Calculated properties

We ran r2SCAN+rVV10 on Pb3SbF9 (space group No. 129) and found that its net magnetic moment μ is 0.0 μ_B/atom. When SbAs7Cl20 (space group No. 1) is calculated with HSE06, the calculated Eg^dir is 2.24 eV. We ran r²SCAN on SrMgSnO4 (space group Pmc21) and found that its D_calc is 5.72 g/cm^3, its energy relative to competing phases is 72 meV atom⁻¹ and its cohesive energy (E_coh) is 5.12 eV/atom. When Zn2GaAsS2 (space group Cmc21) (carriers: electrons) is calculated with full matrix elements in PBEsol, on HSE06's bands, the electron mobility calculated with full electron–phonon matrix elements is 900 cm²/(V s). When K3Cu2MgF9 (space group No. 125) is calculated with r²SCAN, the lowest Γ-point optical phonon frequency across both magnetic orders is 79 cm⁻¹ and the spin-phonon frequency shift Δω at Γ is 11 cm⁻¹. We ran r²SCAN on Pb2HfTiO6 (space group No. 14) and found that its volume per atom is 13 Å^3/atom. When BiAuO2 (space group No. 11) is calculated with Meep, on r2SCAN with the gap of HSE06, the WGP ER (λ = 248 nm) is 45.2 dB and the pass-axis transmittance of the wire grid at 248 nm is 42 %. When the ScAlO3(20-21) surface (space group No. 194) is calculated with r²SCAN, the surface energy σ is 1.6 J/m^2.